Computed values

According to PBE, NiFeMn (space group I4mm) (remark: not the ground state) has a net magnetization of 1.25 μ_B/atom.
According to HSE06@PBE, ordered Sn₀.₂Ge₀.₈Se₀.₄Te₀.₆ (space group Cm) has a calculated minimum direct band gap of 0.228 eV.